Calculated properties

| compound | symmetry | functional | formation enthalpy [eV per atom] | experimental value |
|---|---|---|---|---|
| Nd2ThC3 | P-3m1 | DFT (r2SCAN) | 0.0 | - |
| Ba2PBr | R-3m | r2SCAN+rVV10 | -1.9 | - |
| hexagonal RhLi₃ | P6/mmm, hexagonal | r2SCAN+D4 | 0.0 | - |
| monoclinic NbBiO₄ | C2/c, monoclinic | hybrid DFT (HSE06) | -2.1 | - |
| BaMgMo2O8 | P-3m1 | DFT (r2SCAN) | -2.6 | - |
| monoclinic Hg₂Ba₃Sb₄ | C2/m, monoclinic | r2SCAN+rVV10 | -0.9 | - |
| trigonal VSnCsO₄ | P3̄m1, trigonal | r2SCAN+rVV10 | -2.2 | - |
| Zr3Nb2Si3C | Ama2 | DFT (r2SCAN) | -0.9 | - |
| Li2PbSnF6 | R3m | DFT (r2SCAN) | -2.7 | - |
| orthorhombic IrLaGe₂ | Cmcm, orthorhombic | DFT (r2SCAN) | -0.9 | - |
| orthorhombic Pb₃TlS₄ | Cmmm, orthorhombic | DFT (r2SCAN) | -0.6 | - |
| monoclinic Li₂Si₅O₁₁ | C2, monoclinic | DFT (r2SCAN) | -2.9 | - |
| YZrN2 | I41/amd | DFT (r2SCAN) | -1.9 | - |
| monoclinic PbSCNCl | C2/m, monoclinic | DFT (r2SCAN) | -0.4 | - |
| cubic Mg₆COF₆ | Fm3̄m, cubic | DFT (r2SCAN) | -2.7 | - |
| orthorhombic WKCsO₄ | Cmcm, orthorhombic | DFT (r2SCAN) | -2.4 | - |
| HgTaF6 | C2/m | hybrid DFT (HSE06) | -2.9 | - |
| tetragonal ZnCN₂ | I4̄2d, tetragonal | r2SCAN+D4 | -0.2 | - |
| hexagonal InNbTi | P6₃/mmc, hexagonal | DFT (r2SCAN) | -0.2 | - |
| hexagonal BiCa | P6₃/mmc, hexagonal | DFT (PBE) | -0.8 | - |
| tetragonal Mo₂NbGe | P4₂/mmc, tetragonal | DFT (r2SCAN) | -0.3 | - |
| monoclinic ZrICl | P2/m, monoclinic | r2SCAN+rVV10 | -1.4 | - |
| rhombohedral SnCs₂GeBr₆ | R3m, rhombohedral | r2SCAN+rVV10 | -1.3 | - |
| SnCl3F | C2221 | r2SCAN+rVV10 | -1.6 | - |
| orthorhombic RhSc₂H₃ | Immm, orthorhombic | DFT (PBEsol) | -0.7 | - |
| Zn2NF | Pmc21 | r2SCAN+rVV10 | -1.0 | - |
| rhombohedral CuSr₂O₂Cl | R3̄m, rhombohedral | DFT (r2SCAN) | -2.4 | - |
| monoclinic WSnO₄ | P2/c, monoclinic | DFT (r2SCAN) | -2.0 | WSnO4 (phase not stated): formation enthalpy -1163 kJ/mol (298 K) |
| orthorhombic ZnYRbS₃ | Cmcm, orthorhombic | r2SCAN+rVV10 | -1.8 | - |
| KIO3 | I23 | DFT (r2SCAN) | -1.0 | KIO3 (P1): formation enthalpy -508.4 kJ/mol, or -1.054 eV/atom (298 K) |
| rutile TaO₂ | P4₂/mnm, tetragonal | optB86b-vdW | -2.7 | - |
| orthorhombic Al₅AsO₉ | Cmc2₁, orthorhombic | DFT (r2SCAN) | -2.9 | - |